First-principles data

PZT 50/50 (Pb2ZrTiO6) (space group I4mm)
functional: DFT-HSE06
computed energy gap: 3.43 eV